Simulation summary

amorphous In-Zn oxide (In:Zn = 1:3), O atom (bonded to 2 In and 2 Zn; to 3 In and 2 Zn without the defect; 3.99 Å from the defect) at interstitial H (charge +1; as a hydroxyl; nearest metals Zn at 2.4 Å, Zn at 2.4 Å, Zn at 2.4 Å, In at 2.5 Å and In at 2.7 Å) / HSE06 on r2SCAN geometries (remark: such values missed their lab check; a learned potential made the glass; the sign means little, as η is near 1) / ¹⁷O quadrupole coupling C_Q (eQV_zz/h): 1.33 MHz
a-InGaZnO4 obtained at a quenching rate of 3 K ps⁻¹, O atom (bonded to 1 In, 2 Ga and 1 Zn at 1.87 to 2.51 Å), melt-quench model no. 3, without defects / r²SCAN (remark: such values missed their lab check; a learned potential made the glass) / ¹⁷O quadrupole coupling C_Q (eQV_zz/h): 3.89 MHz / quadrupole asymmetry parameter η: 0.75
a-InGaZnO (In:Ga:Zn = 3:1:2), O atom (bonded to 3 In; 3.72 Å from the defect) at interstitial H (charge -1; as H on metal; nearest metals Ga at 1.8 Å, In at 1.8 Å, Zn at 2.9 Å, In at 3.0 Å and In at 3.3 Å) / LAK on r2SCAN geometries (remark: such values missed their lab check; a learned potential made the glass; usually not the lowest form at this charge; the sign means little, as η is near 1) / ¹⁷O quadrupole coupling C_Q (eQV_zz/h): 2.89 MHz
non-crystalline Ga-Zn oxide of metal composition Ga:Zn = 2:1, O atom (bonded to 3 Ga; 2.10 Å from the defect) at an O vacancy holding two H (charge +2; as one H on metal and a hydroxyl; the missing O was bonded to 3 Ga; nearest metals Ga at 1.6 Å, Ga at 2.0 Å, Ga at 2.7 Å, Ga at 3.4 Å and Ga at 3.4 Å) / HSE06 on r2SCAN geometries (remark: such values missed their lab check; a learned potential made the glass; includes a lasting rearrangement of the glass) / ¹⁷O quadrupole coupling C_Q (eQV_zz/h): 5.90 MHz